At the r²SCAN+rVV10 level, the polar Pca2₁ phase of ZrO<sub>2</sub> with 3.12 cat.% Sr and compensating vacancies on 1.56% of O sites ((111) film, +2% epitaxial strain, one Zr<sub>31</sub>SrO<sub>63</sub> SQS supercell) shows an average Born effective charge of Sr of 2.63 e, an average Born effective charge of Zr of 5.34 e and an average Born effective charge of O of -2.67 e. At the r²SCAN+rVV10 level, polar orthorhombic (Pca21) ZrO2 with Sr on 6.25% of the cation sites and compensating vacancies on 3.12% of the O sites ((001) film at +2% biaxial strain, one quasi-random Zr30Sr2O62 cell) shows an average Born effective charge of Sr of 2.62 e, an average Born effective charge of Zr of 5.31 e and an average Born effective charge of O of -2.66 e. At the r²SCAN+rVV10 level, strontium-doped tetragonal HfO<sub>2</sub> (space group P42/nmc) with Sr on 3.12% of its cation sites and compensating vacancies on 1.56% of its O sites (fully relaxed, single Hf<sub>31</sub>SrO<sub>63</sub> SQS) (remark: the tetragonal cell is distorted, and is tetragonal only on average; the atoms moved further after the cell was relaxed, which leaves some stress) shows an average Born effective charge of Sr of 2.60 e, an average Born effective charge of Hf of 5.20 e and an average Born effective charge of O of -2.60 e. At the r²SCAN+rVV10 level, the polar Pca2₁ phase of ZrO<sub>2</sub> with 6.25 cat.% Sr and compensating vacancies on 3.12% of O sites (fully relaxed, single Zr<sub>30</sub>Sr<sub>2</sub>O<sub>62</sub> SQS) shows an average Born effective charge of Sr of 2.64 e, an average Born effective charge of Zr of 5.32 e and an average Born effective charge of O of -2.66 e.